Calculated properties

MgGeF6 (#163) / SevenNet-0 (machine-learned potential) (remark: without LO-TO splitting) / top zone-centre optical mode: 649 1/cm